YMn2GeSi, (100) film, about 8 Å thick, with Fe for the outermost Mn; DFT (PBEsol); average nearest-neighbor distance ⟨dNN⟩ 2.420 angstrom; z_max − z_min of the atomic positions 6.080 angstrom; minimum distance d_min from a substitution site to any atom in the rest of the slab 2.244 angstrom
Zr5NbC5 in C2/m, (100) surface plane, 14.7 Å film; r2SCAN meta-GGA; average nearest-neighbor distance ⟨dNN⟩ 2.213 angstrom; height difference between the highest and lowest nuclei in the film 13.14 angstrom; smallest interatomic separation 2.108 angstrom
VS in Pnma, (110) surface, 6.9 Å film; r2SCAN meta-GGA; average nearest-neighbor distance ⟨dNN⟩ 2.262 angstrom; height difference between the highest and lowest nuclei in the film 7.134 angstrom; smallest interatomic separation 2.201 angstrom
Y3PS2 in P-3m1, (10-10) surface plane, 13.5 Å film; r2SCAN meta-GGA; average nearest-neighbor distance ⟨dNN⟩ 2.710 angstrom; height difference between the highest and lowest nuclei in the film 12.34 angstrom; smallest interatomic separation 2.602 angstrom
Mg5Rh4Pd in P4/mmm, (110) surface plane, 8.8 Å film; r2SCAN meta-GGA; average nearest-neighbor distance ⟨dNN⟩ 2.646 angstrom; height difference between the highest and lowest nuclei in the film 6.780 angstrom; smallest interatomic separation 2.606 angstrom
Ca3Mg4 in P63/m, (0001) surface plane, 8.2 Å film; r2SCAN meta-GGA; average nearest-neighbor distance ⟨dNN⟩ 3.332 angstrom; height difference between the highest and lowest nuclei in the film 5.699 angstrom; smallest interatomic separation 3.193 angstrom
Pt7SnSb2 in I4/mmm, (100) surface plane, 5.9 Å film; r2SCAN meta-GGA; average nearest-neighbor distance ⟨dNN⟩ 2.662 angstrom; height difference between the highest and lowest nuclei in the film 5.607 angstrom; smallest interatomic separation 2.599 angstrom
Zr3NbC2N2 in R-3m, (11-20) surface plane, 6.4 Å film; r2SCAN meta-GGA; average nearest-neighbor distance ⟨dNN⟩ 2.143 angstrom; height difference between the highest and lowest nuclei in the film 4.760 angstrom; smallest interatomic separation 2.054 angstrom
Pb8Te in I4/mmm, (001) surface plane, 10.0 Å film; r2SCAN meta-GGA; average nearest-neighbor distance ⟨dNN⟩ 3.300 angstrom; height difference between the highest and lowest nuclei in the film 7.682 angstrom; smallest interatomic separation 3.198 angstrom
CaRuCuSi2 in I-4m2, (100) surface plane, 9.9 Å film; r2SCAN meta-GGA; average nearest-neighbor distance ⟨dNN⟩ 2.474 angstrom; height difference between the highest and lowest nuclei in the film 8.386 angstrom; smallest interatomic separation 2.297 angstrom
Hf2IrPd, (001) film, about 9 Å thick (on the ordered crystal's own axes), with Co for the outermost Ir; DFT (PBEsol); average nearest-neighbor distance ⟨dNN⟩ 2.597 angstrom; z_max − z_min of the atomic positions 6.553 angstrom; minimum distance d_min from a substitution site to any atom in the rest of the slab 2.515 angstrom
Sc3Pt2Ga3 in P-62m, (10-10) surface plane, 12.2 Å film; r2SCAN meta-GGA; average nearest-neighbor distance ⟨dNN⟩ 2.700 angstrom; height difference between the highest and lowest nuclei in the film 10.46 angstrom; smallest interatomic separation 2.665 angstrom
Ag2CdGeSeTe3 in Cm, (010) surface plane, 13.3 Å film; HSE06 hybrid DFT; average nearest-neighbor distance ⟨dNN⟩ 2.582 angstrom; height difference between the highest and lowest nuclei in the film 13.32 angstrom; smallest interatomic separation 2.413 angstrom
HfCuZn in P-62m, (10-10) surface plane, 5.8 Å film; r2SCAN meta-GGA; average nearest-neighbor distance ⟨dNN⟩ 2.555 angstrom; height difference between the highest and lowest nuclei in the film 4.386 angstrom; smallest interatomic separation 2.497 angstrom
FeIr2Pt in I-4m2, (100) surface plane, 3.8 Å film; DFT (PBEsol); average nearest-neighbor distance ⟨dNN⟩ 2.517 angstrom; height difference between the highest and lowest nuclei in the film 2.480 angstrom; smallest interatomic separation 2.476 angstrom
YAlSi, (110) film, about 7 Å thick (on the ordered crystal's own axes), with In for the outermost Al; DFT (PBEsol); average nearest-neighbor distance ⟨dNN⟩ 2.603 angstrom; z_max − z_min of the atomic positions 6.322 angstrom; minimum distance d_min from a substitution site to any atom in the rest of the slab 2.616 angstrom
LiMgPtSb in F-43m, (110) surface plane, 6.9 Å film; r2SCAN meta-GGA; average nearest-neighbor distance ⟨dNN⟩ 2.679 angstrom; height difference between the highest and lowest nuclei in the film 7.555 angstrom; smallest interatomic separation 2.630 angstrom
Mo3Co3Al2 in R32, (10-10) surface plane, 6.0 Å film; r2SCAN meta-GGA; average nearest-neighbor distance ⟨dNN⟩ 2.405 angstrom; height difference between the highest and lowest nuclei in the film 4.507 angstrom; smallest interatomic separation 2.311 angstrom
GeTe2 in I-42d, (110) surface plane, 8.3 Å film; DFT (PBEsol); average nearest-neighbor distance ⟨dNN⟩ 2.695 angstrom; height difference between the highest and lowest nuclei in the film 6.346 angstrom; smallest interatomic separation 2.671 angstrom
W2Rh3Zn in P4/mmm, (110) surface, 5.9 Å film; r2SCAN meta-GGA; average nearest-neighbor distance ⟨dNN⟩ 2.612 angstrom; height difference between the highest and lowest nuclei in the film 4.263 angstrom; smallest interatomic separation 2.564 angstrom
RuCo4Ni in Amm2, (010) surface plane, 3.8 Å film; DFT (PBEsol); average nearest-neighbor distance ⟨dNN⟩ 2.342 angstrom; height difference between the highest and lowest nuclei in the film 2.430 angstrom; smallest interatomic separation 2.252 angstrom
Pt2AuCu in P63/mmc, (11-20) surface plane, 5.5 Å film; r2SCAN meta-GGA; average nearest-neighbor distance ⟨dNN⟩ 2.598 angstrom; height difference between the highest and lowest nuclei in the film 4.272 angstrom; smallest interatomic separation 2.548 angstrom
Li2CaGe in Fm-3m, (110) surface plane, 13.9 Å film; r2SCAN meta-GGA; average nearest-neighbor distance ⟨dNN⟩ 2.764 angstrom; height difference between the highest and lowest nuclei in the film 15.53 angstrom; smallest interatomic separation 2.520 angstrom
Ti2Nb3Ru5, (100) film, about 13 Å thick ({211} on the underlying cubic axes), with Co for the outermost Ru; DFT (PBEsol); average nearest-neighbor distance ⟨dNN⟩ 2.538 angstrom; z_max − z_min of the atomic positions 11.28 angstrom; minimum distance d_min from a substitution site to any atom in the rest of the slab 2.299 angstrom
TaIr2 in I41/amd, (101) surface, 7.7 Å film; r2SCAN meta-GGA; average nearest-neighbor distance ⟨dNN⟩ 2.613 angstrom; height difference between the highest and lowest nuclei in the film 6.703 angstrom; smallest interatomic separation 2.527 angstrom
Sc2Pd4ZnIn in R-3m, (10-10) surface, 3.9 Å film; r2SCAN meta-GGA; average nearest-neighbor distance ⟨dNN⟩ 2.585 angstrom; height difference between the highest and lowest nuclei in the film 2.941 angstrom; smallest interatomic separation 2.429 angstrom
AgBiOSe in P4/nmm, (101) surface plane, 11.0 Å film; HSE06 hybrid DFT; average nearest-neighbor distance ⟨dNN⟩ 2.463 angstrom; height difference between the highest and lowest nuclei in the film 10.82 angstrom; smallest interatomic separation 2.128 angstrom
Be2Hf in P6/mmm, (11-20) surface plane, 9.4 Å film; r2SCAN meta-GGA; average nearest-neighbor distance ⟨dNN⟩ 2.321 angstrom; height difference between the highest and lowest nuclei in the film 7.459 angstrom; smallest interatomic separation 2.157 angstrom
Bi5Sb7 in Cm, (010) surface plane, 6.6 Å film; r2SCAN meta-GGA; average nearest-neighbor distance ⟨dNN⟩ 2.839 angstrom; height difference between the highest and lowest nuclei in the film 4.156 angstrom; smallest interatomic separation 2.748 angstrom
LaCuO3 in Pbcm, (110) surface plane, 7.6 Å film; HSE06 hybrid DFT; average nearest-neighbor distance ⟨dNN⟩ 1.923 angstrom; height difference between the highest and lowest nuclei in the film 6.671 angstrom; smallest interatomic separation 1.774 angstrom
VIr2 in I41/amd, (001) surface plane, 17.3 Å film; r2SCAN meta-GGA; average nearest-neighbor distance ⟨dNN⟩ 2.655 angstrom; height difference between the highest and lowest nuclei in the film 15.33 angstrom; smallest interatomic separation 2.627 angstrom
VW in Imma, (001) surface, 8.7 Å film; r2SCAN meta-GGA; average nearest-neighbor distance ⟨dNN⟩ 2.618 angstrom; height difference between the highest and lowest nuclei in the film 6.454 angstrom; smallest interatomic separation 2.606 angstrom